Simulation summary

Formula; Case; Theory; out-of-plane translational kinetic energy of the CuO group at time 13.43 fs [eV]; out-of-plane translational kinetic energy of the CuO group at time 26.17 fs [eV]; out-of-plane translational kinetic energy of the CuO group at time 41.91 fs [eV]; out-of-plane translational kinetic energy of the CuO group at time 61.77 fs [eV]; out-of-plane translational kinetic energy of the CuO group at time 81.8 fs [eV]; out-of-plane translational kinetic energy of the CuO group at time 100.89 fs [eV]
pristine Cu(111) after an uptake of 1.5 O atoms nm⁻²; recoil ejection of CuO from the surface, outward normal recoil on the CuO moiety as a whole, bridging ligands shared with neighbours included, surface coordination 9 Cu-Cu/2 O-Cu, Cu 1.09 Å down from the highest atom, 0.66 nm² surface cell, 0 K, 7.744 eV, one trajectory; r2SCAN molecular dynamics; 6.64; 5.18; 3.48; 2.11; 3.08; 1.89